First-principles data

GdMg7Hg24SbTe31 (space group #160) | HSE06 | calculated Eg: 0.77 eV
MnHf29N40 (manganese hafnium nitride) (space group #8) | r2SCAN | calculated Eg: 1.28 eV